Relaxed structures from a DFT study of the aqueous equilibrium [Ca(NO3)(H2O)6]⁺ ⇌ [Ca(NO3)(OH)(H2O)4] + H2O + H⁺; ligand, in any protonation state: nitrate

They can include metastable forms and fragments. Learned potentials proposed many of the starting structures.

A dissolved species (1 Ca, 13 H, 1 N and 10 O atoms, singlet), relaxed in B3LYP-D4 in a continuum of water:
25
pbc="F F F"
Ca -0.078 0.085 -0.107
O -0.279 0.294 -2.502
N -1.178 0.777 -3.247
O -2.045 1.537 -2.759
O -1.189 0.497 -4.453
O 0.292 -2.346 0.164
O -0.525 -0.431 2.27
O 2.235 -0.398 -0.842
O -2.345 -0.668 -0.453
O -1.215 2.203 -0.197
O 1.999 -1.054 1.722
O 1.533 1.489 1.165
H 1.172 2.016 1.894
H -0.728 3.037 -0.119
H 2.663 -1.429 2.317
H -0.648 0.305 2.889
H -2.959 -0.106 -0.951
H 2.457 -0.759 0.063
H 2.368 -1.133 -1.459
H 1.908 0.663 1.588
H -0.387 -2.859 0.627
H 0.428 -0.717 2.376
H -2.871 -1.05 0.267
H 1.002 -2.157 0.844
H -1.611 2.205 -1.097

A dissolved species (1 Ca, 11 H, 1 N and 9 O atoms, singlet), relaxed in B3LYP-D4 in a continuum of water:
22
pbc="F F F"
Ca 0.198 0.068 -0.173
O -1.722 0.556 1.197
N -2.631 -0.138 1.735
O -2.847 -1.302 1.326
O -3.301 0.342 2.659
O -0.365 0.841 -2.486
O 1.672 1.358 1.374
O -1.192 -1.797 -0.824
O 0.738 -1.602 1.482
O 0.356 2.408 -0.581
O 2.154 -0.719 -1.289
H -0.306 3.061 -0.311
H 2.931 -1.108 -0.857
H 0.251 0.736 -3.226
H 1.064 -1.361 2.362
H -1.632 -1.801 -1.688
H 1.346 2.042 0.712
H 2.636 1.327 1.287
H 2.46 -0.427 -2.162
H 0.191 -2.392 1.618
H -1.914 -1.772 -0.155
H -0.089 1.679 -1.998

A dissolved species (1 Ca, 9 H, 1 N and 8 O atoms, singlet), relaxed in B3LYP-D4 in a continuum of water:
19
pbc="F F F"
Ca 0.077 -0.018 0.085
O -1.327 -0.723 2.045
N -0.354 -1.063 2.773
O 0.805 -0.918 2.291
O -0.525 -1.518 3.903
O -0.56 2.23 0.506
O -0.083 -1.929 -1.151
O 0.746 0.266 -2.309
O 2.353 0.662 0.267
O -2.169 -0.35 -0.96
H 2.893 1.069 -0.428
H -1.461 2.565 0.633
H 0.128 -2.868 -1.092
H -1.68 -1.163 -1.262
H 0.139 0.663 -2.952
H 0.512 -0.701 -2.276
H 2.897 0.676 1.069
H 0.025 2.994 0.626
H -2.413 0.127 -1.768

A dissolved species (1 Ca, 11 H, 1 N and 9 O atoms, singlet), relaxed in B3LYP-D4 in a continuum of water:
22
pbc="F F F"
Ca -0.39 0.069 -0.202
O 0.639 -1.439 1.505
N 1.631 -1.297 2.268
O 2.313 -0.241 2.203
O 1.927 -2.19 3.073
O -0.112 1.868 -2.044
O -0.31 -1.563 -1.958
O 2.03 0.16 -0.618
O 0.158 1.583 1.599
O -2.084 -1.409 0.69
O -2.223 1.332 -0.749
H 2.464 0.167 0.258
H -2.7 1.976 -0.209
H 0.212 2.545 1.495
H -1.929 -2.272 1.103
H -1.069 1.879 -1.701
H 0.278 -1.497 -2.727
H -0.161 1.604 -2.974
H -1.074 -2.078 -2.261
H 2.38 0.933 -1.086
H 1.012 1.308 1.984
H -2.991 -1.439 0.349

A dissolved species with 12 outer waters (1 Ca, 35 H, 1 N and 21 O atoms, singlet), relaxed in B3LYP-D4 in a continuum of water:
58
pbc="F F F"
Ca -0.721 0.86 0.602
O 0.517 -0.315 2.274
N 1.202 -0.068 3.297
O 1.32 1.1 3.71
O 1.76 -1.016 3.891
O -0.937 2.378 -2.883
O -0.394 -0.964 -0.92
O 1.377 1.563 -0.182
O -0.602 2.675 2.17
O -2.418 -0.447 1.737
O -2.348 1.738 -0.731
H 2.222 1.063 -0.079
H -2.815 2.547 -0.476
H -0.265 3.496 1.728
H -2.155 -1.401 1.836
H -1.512 2.137 -2.09
H -0.163 -0.69 -1.845
H -0.483 1.541 -3.121
H -1.144 -1.604 -0.998
H 1.517 2.34 -0.762
H 0.085 2.402 2.808
H -3.203 -0.455 1.146
O -1.706 -3.058 1.756
H -1.862 -3.113 0.792
H -0.741 -3.178 1.898
O 3.492 -0.093 0.276
H 2.947 -0.918 0.213
H 3.726 -0.018 1.213
O 0.986 3.805 -1.694
H 1.507 4.303 -2.341
H 0.269 3.331 -2.208
O -4.002 -0.259 -0.529
H -4.914 -0.023 -0.753
H -3.426 0.571 -0.69
O 3.397 -2.816 -2.249
H 2.829 -2.742 -1.442
H 2.98 -3.503 -2.79
O 1.868 -2.269 -0.077
H 1.642 -2.733 0.762
H 1.03 -1.834 -0.369
O -2.592 -2.562 -0.904
H -3.222 -1.799 -0.854
H -2.836 -3.065 -1.695
O 0.337 -0.082 -3.378
H 0.018 -0.599 -4.133
H 1.33 -0.152 -3.403
O 3.025 -0.306 -3.284
H 3.465 -0.249 -4.145
H 3.201 -1.226 -2.961
O 1.043 -3.313 2.351
H 1.387 -4.132 2.737
H 1.31 -2.591 2.963
O 0.276 4.833 0.758
H 0.499 4.524 -0.154
H -0.409 5.508 0.636
O -2.401 0.639 4.301
H -2.468 0.243 3.403
H -2.821 -0.008 4.885
